Q: What does r2SCAN meta-GGA give for Y3Cu4Ge4 in Immm?
A: The absorption of a small sphere in water (400 to 700 nm) is 17 μm²/μm³ and the absorption of a small sphere in water (700 to 1350 nm) is 7.2 μm²/μm³.

Q: What does r2SCAN meta-GGA give for La3AgIn2 in P4/mmm?
A: The elastic constant (C11) is 65.0 GPa, the elastic constant (C12) is 37.2 GPa, the elastic constant (C13) is 46.1 GPa, the elastic constant (C33) is 75.5 GPa, the elastic constant (C44) is 31.5 GPa and the elastic constant (C66) is 33.2 GPa.

Q: What does r2SCAN meta-GGA give for Ag2ZnAuF6 in P-1?
A: The electron density of states mass is 4.0 m_e, the effective density of conduction states at 300 K is 2e+20 per cm³, the distance to the next conduction band of its spin is 0.68 eV, the hole mass is 6.9 m_e, the hole density of states mass is 8.1 m_e and the effective density of valence states at 300 K is 5.8e+20 per cm³.

Q: What does r²SCAN+rVV10 give for MnSbTe in P21/c?
A: The electrons per atom (filled shells, Mn 3d) is 5.4, the band centre from the Fermi level (filled shells, Mn 3d) is -3.73 eV, the electrons per atom (filled shells, Sb 5s) is 1.8, the band centre from the Fermi level (filled shells, Sb 5s) is -9.35 eV, the electrons per atom (filled shells, Sb 5p) is 3.5 and the band centre from the Fermi level (filled shells, Sb 5p) is -3.03 eV.

Task: estimate the r2SCAN meta-GGA result for Ra2YPtO6 in Fm-3m.
Answer: net moment 0.10 μB/atom

Q: What does r2SCAN meta-GGA give for In2ZrF6 in P-3m1?
A: The bulk over shear modulus is 1.33, the longitudinal sound speed is 2.54 km/s, the transverse sound speed is 1.56 km/s, the mean sound speed is 1.72 km/s, the Debye temperature is 185 K and the minimum lattice thermal conductivity is 0.41 W/(m K).

Q: What does HSE06 hybrid DFT give for lanthanum sesquioxide in R-3c?
A: The computed band gap is 5.16 eV.
As measured, La2O3 (P-3m1) has a band gap of 5.4 eV.

Q: What does r2SCAN meta-GGA give for Ce6TiSi2S14 in P3?
A: The mean electron mass is 3.50 m_e.

Q: What does r2SCAN meta-GGA give for Mg2NbPt3Sb3 in Cc?
A: The mean Bader charge (Mg) is 1.64 e, the mean Bader charge (Nb) is 1.47 e, the mean Bader charge (Pt) is -1.64 e and the mean Bader charge (Sb) is 0.05 e.

Task: estimate the r²SCAN+U+rVV10 shifted to the HSE06 gap result for manganous chloride in P-3m1.
Answer: onset of direct absorption at 1 per μm 5.75 eV, computed onset above band gap 1.10 eV, onset of direct absorption at 10 per μm 6.48 eV, direct absorption at 589 nm 0.00 per μm and efficiency of an ideal solar cell 0.5 μm thick by direct absorption 0.0 %

Q: What does r²SCAN+rVV10 give for Nb2S in P4/nmm?
A: The shear modulus is 60.6 GPa, the Young's modulus is 151 GPa, the Poisson ratio is 0.25, the density is 7.03 g/cm³, the hydrostatic bulk modulus is 80.9 GPa and the universal anisotropy index is 2.0.

Task: estimate the r2SCAN meta-GGA result for Ti2Pd9Au in P4/mmm.
Answer: unscreened plasma energy of free electrons 3.86 eV, least unscreened plasma energy over polarisations 2.50 eV, lowest plasmon 8.54 eV, plasmonic quality −ε1/ε2 at 633 nm 0.11, sunlight absorbed by an opaque piece 36 % and daylight through a 10 nm film 12 %

Q: What does r2SCAN meta-GGA give for Zr4TiIn3 in I4/mmm?
A: The electrons per atom (filled shells, Zr 4d) is 3.1, the band centre from the Fermi level (filled shells, Zr 4d) is -1.47 eV, the electrons per atom (filled shells, Ti 3d) is 2.8, the band centre from the Fermi level (filled shells, Ti 3d) is -1.15 eV, the electrons per atom (filled shells, In 5s) is 1.1 and the band centre from the Fermi level (filled shells, In 5s) is -6.10 eV.

Task: estimate the r2SCAN meta-GGA result for YSc5As6 in C2/m.
Answer: resistivity times mean free path along worst axis 58.9 ×10⁻¹⁶ Ω m²

Q: What does r2SCAN meta-GGA give for ZrAuSb2 in Amm2?
A: The electrons per atom (filled shells, Zr 4d) is 3.2, the band centre from the Fermi level (filled shells, Zr 4d) is -2.42 eV, the electrons per atom (filled shells, Au 5d) is 9.6, the band centre from the Fermi level (filled shells, Au 5d) is -5.12 eV, the electrons per atom (filled shells, Sb 5s) is 1.7 and the band centre from the Fermi level (filled shells, Sb 5s) is -9.53 eV.

Task: estimate the r²SCAN+rVV10 result for Li4TmY3Te8 in R-3m.
Answer: mean electron mass 0.45 m_e